Calculated properties

Compound & System & Theory & Remark & Shift in the top-electrode electron injection barrier, referenced to the stoichiometric interface [eV] \\
\hline
ferroelectric Pca2_1 ZrO$_2$(001) film sandwiched between Mo(110) electrodes under short-circuit conditions & 8 cation planes thick, bcc Mo strained to fit the film, abrupt single-domain model, polarization counted from cubic fluorite, with 1 O added for each outermost cation at its top interface, polarized away from the top interface & PBEsol on r2SCAN+rVV10 geometries & not checked against measurements & 0.20 \\
a shorted capacitor of polar (Pca21) Hf0.5Zr0.5O2 (001) between O-ended RuO2(100) electrodes & 8 cation planes thick, ordered alloy, rutile RuO2 strained to fit the film, abrupt single-domain model, polarization counted from cubic fluorite, with 1 O added for each outermost cation at its top interface, polarized away from the top interface & PBEsol on r2SCAN+rVV10 geometries & not checked against measurements; sensitive to spin; sensitive to spin in the reference capacitor; the reference film became distorted at an interface & 0.18 \\
a shorted capacitor of wurtzite AlN (0001) between Ti-ended TiN(111) electrodes & 8 cation planes thick, rock-salt TiN strained to fit the film, abrupt single-domain model, with 1/3 N removed for each outermost cation at its top interface, polarized away from the top interface & RPBE on r2SCAN+rVV10 geometries & not checked against measurements; sensitive to spin in the reference capacitor & -0.91 \\